{"compound": "orthorhombic GaTi5", "space_group": "Cmmm", "method": "HISS", "calculated energy gap [eV]": 0.00}
{"compound": "triclinic Al2Ag2Se2TeS", "space_group": "P1", "method": "rev-vdW-DF2", "calculated energy gap [eV]": 1.21}
{"compound": "Ta2RhPd", "space_group": "P4/mmm", "method": "HSE06", "calculated energy gap [eV]": 0.00}
{"compound": "rhombohedral ScF3 (scandium fluoride)", "space_group": "R-3c", "method": "HSE06", "calculated energy gap [eV]": 8.86}
{"compound": "zinc-blende CdS", "space_group": "F-43m", "system": "+1% biaxial strain in the (111) plane", "method": "DD-PBE0", "calculated energy gap [eV]": 2.02, "lab value": "unstrained CdS (sphalerite, F-43m): band gap 2.42 eV (298 K)"}
{"compound": "TiNbCN", "space_group": "P-3m1", "system": "on the lattice of TiMoCN", "method": "r2SCAN-L", "calculated energy gap [eV]": 0.00}
{"compound": "tetragonal Ta2NiS6", "space_group": "P42/mnm", "method": "HSE12", "remark": "doubtful", "calculated energy gap [eV]": 0.80}
{"compound": "WSi3O8", "space_group": "Immm", "method": "HSE12", "calculated energy gap [eV]": 1.89}
{"compound": "ScHfB4", "space_group": "Immm", "method": "r2SCAN+SOC", "calculated energy gap [eV]": 0.00}
{"compound": "tetragonal Ga2Se2Te", "space_group": "I41md", "method": "B3PW91", "calculated energy gap [eV]": 2.95}
{"compound": "monoclinic WYMgBaO6", "space_group": "Cm", "method": "HSE06", "calculated energy gap [eV]": 0.00}
{"compound": "trigonal TiSi2C3", "space_group": "P3m1", "system": "-2% uniaxial strain along [0001]", "method": "evGW0@r2SCAN", "calculated energy gap [eV]": 1.80}
{"compound": "Mg2HgGe", "space_group": "Fm-3m", "method": "vdW-DF2", "calculated energy gap [eV]": 0.00}
{"compound": "monoclinic CaClI", "space_group": "C2/m", "system": "+3% uniaxial strain along [001], other dimensions held", "method": "r2SCAN+D3(BJ)", "calculated energy gap [eV]": 4.60}
{"compound": "Zn2Si2P3As", "space_group": "C2", "method": "DD-RSH-CAM", "calculated energy gap [eV]": 1.91}
{"compound": "rhombohedral Al2BaAs2", "space_group": "R-3m", "method": "MS0", "remark": "doubtful: the gap is so narrow that the bands may be crossed or inverted", "calculated energy gap [eV]": 0.12}